Simulation summary

Q: What does DFT (PBEsol) give for ordered CdIn1.5Ga0.5O4 in R-3m (remark: doubtful)?
A: The mh* (harmonic average over directions) is 1.516 m0.

Q: What does DFT (PBE) give for strontium stannate in R-3 (lattice parameters set to CdSnO3 values)?
A: The mh* (harmonic average over directions) is 2.267 m0.

Q: What does optB88-vdW give for ZrCl4 in P2/c (-2% uniaxial strain along [100]) (remark: doubtful)?
A: The mh* (harmonic average over directions) is 1.545 m0.

Q: What does DFT (PBEsol) give for CdMg2ZnO4 in Pm (+1.12% shear strain between [010] and [001])?
A: The mh* (harmonic average over directions) is 1.025 m0, the E_strain is 0.168 meV per atom and the shearing stress is 0.374 GPa.